Calculated properties

o-HfO$_{2}$ (Pca2$_{1}$, No. 29), F$_{O}$-Y$_{Hf}$ complex, charge +1, spin 1/2, on the O site with 3 Hf at a mean 2.10 Å, about C1 symmetry, nucleus: Hf with 7 O at 2.03 to 2.28 Å, 4.54 Å from the atom with the most spin / HSE (remark: the electron may be partly the host's own; the isotropic part lacks core polarization) / smallest-magnitude principal value of the ¹⁷⁷Hf hyperfine tensor 0.69 MHz / intermediate-magnitude principal value of the ¹⁷⁷Hf hyperfine tensor 0.86 MHz / hafnium-177 hyperfine interaction tensor eigenvalue farthest from zero 6.89 MHz
initially bare TiN(100), with N replaced by O at 11.2 per nm², recoil ejection of Ti from the surface, 5.955 eV primary knock-on atom Ti, 0.88 Å deeper than the outermost atom, 5 Ti–O bonds to the slab, directed along the normal toward vacuum, 0.71 nm² cell, 0 K, one simulation / r2SCAN molecular dynamics / Ti restoring force (t = 10.56 fs) 1.78 eV/Å / Ti restoring force (t = 22.78 fs) 1.99 eV/Å / Ti restoring force (t = 36.54 fs) 2.19 eV/Å / Ti restoring force (t = 49.93 fs) 1.57 eV/Å / Ti restoring force (t = 69.58 fs) 1.23 eV/Å / Ti restoring force (t = 92.04 fs) 0.80 eV/Å
β-phase Si$_{3}$N$_{4}$ (0001) surface with areal densities of 6.0 NH$_{2}$/nm² and 6.0 NH/nm², band of the bend of CH bonded to two C and Ru (mixed with the wag of CH2 bonded to two C; the 2nd highest in wavenumber of 7 such; one mode per cell) at the reacting site after the step Ru(chd)(CO)3 → Ru(chd)(CO)2* + CO (chd = 1,3-cyclohexadiene), 1.5 nm² supercell / GGA-PBEsol (remark: such values missed their lab check in r2SCAN+rVV10; the product may have lower forms) / harmonic wavenumber 1300 cm⁻¹
Si$_{2}$Cl$_{6}$* → 2 SiCl$_{3}$* on Si-terminated TaSi$_{2}$(10$\bar{1}$2) with 5.2 nm⁻² of preadsorbed I, 1.53 nm² surface supercell / optB88-vdW//rev-vdW-DF2 (remark: the same calculation in rev-vdW-DF2 missed its lab check on clean surfaces' barriers; only an estimate, as no saddle converged) / intrinsic activation energy of the surface step, from the adsorbed reactant 2.18 eV / transition-state energy relative to the gas-phase reactant 1.41 eV
Ir1 O2 (P4$_{2}$/mnm, No. 136), argon hopping between interstitial positions / RPBE on rescaled r2SCAN geometries (remark: not checked against measurements; the small cell strains the saddle, raising its energy) / activation barrier for 3D migration neglecting zero-point vibrational energy 2.13 eV / migration energy E$_{m}$ for three-dimensional diffusion including r2SCAN ZPE 2.11 eV
HfZrO4 (Pc), C on O's site next to Mg on Hf's site, polar orthorhombic phase, Hf and Zr in alternate (001) planes, charge -2, on the O site with 2 Hf at 2.04 to 2.14 Å and 1 Zr at 2.17 Å, atom: Mg with 6 O at 1.98 to 2.40 Å and 1 C at 2.21 Å, part of the defect / PBEsol ΔSCF on r2SCAN geometries (remark: such values missed their lab check, which had only other elements; the frozen core may make Mg's shifts 10 to 20% too large) / Mg 2p core-level binding energy shift relative to substitutional Mg on the Hf site in charge state -2 -0.35 eV
H-Ge(100) surface (2×1, 1 H on each dimer atom), etch step F2(g) → F (on a further Ge and a further Ge) + F (on the site's neighbour Ge), with the surface's Ge-Ge parted (the first reaction of F2 near the Ge-Ge back bond of (*Ge)2(*GeH)GeF), 1.28 nm² supercell / HSE06-D3(BJ)//r2SCAN+rVV10 (remark: its k-points omit Γ, so the gap may be too wide) / computed electronic band gap of the thin slab prior to the step, with surface states included 1.75 eV / slab valence band maximum (VBM) including surface states, relative to vacuum, before reaction -5.41 eV / E$_{LUMO}$ (slab, before reaction, vs. vacuum) -3.66 eV / computed thin-slab energy gap with the products still on the surface, taking surface states into account 1.47 eV
surface reaction SiCl$_{2}$I_ads → SiCl$_{2}$_ads + I_ads on CoSi$_{2}$(110), Co/Si termination / harmonic transition-state theory on optB88-vdW//rev-vdW-DF2 (remark: the same calculation in rev-vdW-DF2 missed its lab check on barriers) / log10 of the rate constant of the forward reaction in s⁻¹ at 200 °C 11.7 / log10 of the rate constant of the forward reaction in s⁻¹ at 300 °C 11.9 / log10 of the rate constant of the forward reaction in s⁻¹ at 400 °C 12.0 / log10(k$_{rev}$/s⁻¹) at 300 °C, per site at unit coverages 11.6
S-site-doped 2H-MoS$_{2}$ (P63/mmc) with an atomic ratio Br/(S + Br) of 1% (3.7×10²⁰ cm⁻³), bulk van der Waals crystal, ordered neutral dopants, lattice fixed at undoped-host r2SCAN+rVV10 values, m (Cs) site, without spin-orbit coupling / LAK on r2SCAN+rVV10 geometries (remark: not checked against measurements; another form is close in energy, and other methods may prefer it) / Br-projected weight of the conduction-band edge 1.6 % / spin splitting at the bottom of the conduction band (E$_{minority}$ − E$_{majority}$) -0.004 eV
self-trapped holes (a peroxide at charge +2) in amorphous In-Ga-Zn oxide (In:Ga:Zn = 2:3:1), on atoms within a few Å of an O site at the top of the valence band, originally bonded to Ga at 1.86 Å, Zn at 1.88 Å, In at 2.06 Å, Fermi level at the conduction band minimum, against the perfect film / DD-PBE0 (remark: a learned potential made the glass; not checked against measurements, and a related check on crystals missed; one site in one model) / E^f (q = +2) 4.27 eV
amorphous InGaZnO$_{4}$ with 6.9 × 10¹⁴ OH groups/cm², reaction O-H* + O-TiCl3* → (O)2TiCl2* + HCl (later ligand exchange; following O-H* + TiCl4 → O-TiCl3* + HCl; the grafted Ti is bonded to one O and one OH of the surface), 1.16 nm² surface cell / rev-vdW-DF2//r2SCAN+rVV10 (remark: r2SCAN+rVV10 missed its lab check on barriers; one patch of a glass that a learned potential made) / energy barrier 0.60 eV / reverse activation energy relative to the adsorbed products 0.28 eV / overall kinetic barrier (largest E$_{later}$ − E$_{earlier}$ over all pairs of states, counting desorption) 0.69 eV
boron-doped amorphous silica (4 B per 15 Si, Si$_{30}$B$_{8}$O$_{72}$ supercell), one HF molecule, at one cell's bottleneck, in a ring of 8 Si and 8 O atoms, centred 1.85 Å from the nearest atom of the undisturbed glass, closest contact H to O 1.63 Å / transition-state theory on r2SCAN+rVV10 (remark: not checked against measurements; the glass is a bond-switching model; may hold only below about 10^3 Pa; uncertain by an order of magnitude or more; a real film may be far more permeable) / log₁₀ gas permeability in mol·m/(m²·s·Pa), that cell, dilute limit, 25 °C -15.1
reaction OH* → H* + O* on Ru/Si-terminated CsCl-type RuSi(110) precovered with 12.3 Si per nm², 0.97 nm² surface supercell / rev-vdW-DF2 (remark: not checked against measurements) / reaction energy relative to isolated adsorbed species, without coadsorbate interactions -1.17 eV
A-La$_{2}$O$_{3}$, Ge$_{La}$-N$_{O}$ complex, charge +1, spin 1/2, on the O site with 4 La at a mean 2.39 Å, about C1 symmetry, nucleus: N with 1 Ge at 1.83 Å and 4 La at 2.61 to 3.26 Å, part of the defect and with the most spin / r2SCAN on HSE06 geometries (remark: this charge is never the stable one; in a test radical the isotropic part was over 25% off the all-electron value) / isotropic hyperfine parameter A$_{iso}$ of ¹⁴N 46.8 MHz / axial part b of the ¹⁴N hyperfine interaction (A∥ = a$_{iso}$ + 2b) 35.7 MHz
bare Rh(111), ordered monolayer of the alkyne C20H38 (R-C≡CH → RCC* + ½ H2, R = octadecyl) / BEEF-vdW on rev-vdW-DF2 geometries (remark: this kind of calculation missed its lab check) / coverage Γ of lowest E per molecule (tested at 4.02, 4.6 and 5.36) 5.36 molecules/nm²
amorphous oxide of Ga and Zn in the atomic ratio 1:5, O atom (bonded to 1 Ga and 2 Zn; 3.84 Å from the defect) at an O vacancy holding two H (charge +2; as one H on metal and a hydroxyl; the missing O was bonded to 2 Ga and 1 Zn; nearest metals Ga at 1.7 Å, Zn at 2.0 Å, Ga at 2.9 Å, Zn at 3.0 Å and Ga at 3.3 Å) / LAK on r2SCAN geometries (remark: such values missed their lab check; a learned potential made the glass) / ¹⁷O QCC (C_Q) 4.43 MHz
amorphous oxide of In and Zn in the atomic ratio 5:1, O atom (bonded to 2 In and 2 Zn; 2.67 Å from the defect) at an O vacancy (charge 0; the missing O was bonded to 3 In and 1 Zn; nearest metals In at 2.1 Å, Zn at 2.1 Å, In at 2.1 Å, In at 2.4 Å and In at 3.8 Å) / r²SCAN (remark: not checked against measurements; a learned potential made the glass; it may ionize in a larger cell; with the core hole its sign may differ) / initial-state ΔBE(O 1s) vs. the O mean in the defect-free film 0.85 eV / initial-state ΔBE(O 1s) vs. the same atom without the defect 0.36 eV
wurtzite AlN, Zr$_{Al}$-V$_{N}$ complex, charge 0, spin 1, about Cs symmetry, nucleus: N with 4 Al at 1.87 to 1.91 Å, 3.56 Å from the atom with the most spin, mean of 2 alike / r2SCAN on HSE06 geometries / net spin within the atom's Voronoi cell 0.062 electrons
TiSi2 (Cmcm), I trapped at a vacancy of Ti, I next to 10 Si and 3 Ti, one Si atom moved from its own site to a site of Ti / r²SCAN / partial charge on iodine from Bader analysis -0.55 e / volume of the I atom's Bader basin 22.4 Å³
amorphous oxide of Ga and Zn in the atomic ratio 2:1, O atom (neighbours Zn at 1.95 Å (which has 4 O), Ga at 2.02 Å (4 O), Zn at 2.05 Å (4 O), Zn at 2.12 Å (4 O); 3.97 Å from the defect) at an O vacancy (charge +2; the missing O was bonded to 3 Ga; nearest metals Ga at 2.5 Å, Ga at 3.3 Å, Zn at 3.3 Å, Zn at 3.4 Å and Ga at 3.5 Å) / LAK with a full core hole on r2SCAN geometries (remark: such values missed their lab check; a learned potential made the glass; includes a lasting rearrangement of the glass) / O K-edge onset energy relative to that of the same atom in the defect-free cell -0.26 eV / O K-edge absorption centroid shift relative to the same atom without the defect -0.30 eV
polar orthorhombic (Pca21) HfO2 with Mg on 3.12% of the cation sites and Nb on 6.25% of the cation sites, stress-free, one quasi-random Hf29Nb2MgO64 cell, lowest unconstrained path found for polarization reversal in 32 formula units / r2SCAN+rVV10 / volume per cation site at the transition state 32.66 Å³ / computed bandgap energy (at the transition state) 3.6 eV
hydroxylated α-Al$_{2}$O$_{3}$ (0001) facet with bridge-bonded OH at a surface concentration of 15.3/nm², C atom (in CH3In; bonded to 3 H and In) of the adsorbed product of the step O-H* + O-InMe2* → (O)2InMe* + CH4 (earlier: InMe3 binds at O-H and loses Me as CH4), surface concentration Γ = 0.73 nm⁻² / r2SCAN ΔSCF on r2SCAN+rVV10 geometries (remark: its lab check passed, but had no case like this; the product may have lower forms) / binding energy E$_{b}$ of the carbon 1s level with respect to the vacuum level of the surface without adsorbates (calibrated to one measured line) 288.56 eV
the aqueous cleavage of the Zr-O bond of Zr(OH)3-OZr(OH)3 (a cluster model of ZrO2) by HO2⁻ (keeping its O-O bond), 3 further explicit waters, etchant at 1 mol/L, a path on which the metal first binds the new group / ωB97M-V/C-PCM//B3LYP-D4 (remark: this method missed its lab check; the metal has fewer neighbors than in many solids, so may react far more easily than its film; the metal may hold too few waters; ωB97M-V's barriers on metals are below measured ones; forms with a further bridge, which can be much lower, were left out) / activation free energy at 25 °C (largest rise from the reactants or any earlier minimum) 43.4 kJ/mol / log10 of the pseudo-first-order Eyring rate constant per bond in s⁻¹ at 25 °C and 1 mol/L etchant 5.2
amorphous In-Ga oxide (In:Ga = 1:5), O atom (bonded to 3 Ga; 3.65 Å from the defect) at an O vacancy holding one H (charge -1; as H on metal; the missing O was bonded to 3 Ga; nearest metals Ga at 1.7 Å, Ga at 1.8 Å, Ga at 2.2 Å, In at 3.2 Å and Ga at 3.4 Å) / r²SCAN (remark: such values missed their lab check; a learned potential made the glass; metals trap two of the electrons, and in HSE06 such forms are almost never as stable as charge +1) / ¹⁷O QCC (C_Q) 5.02 MHz / η$_{Q}$ 0.66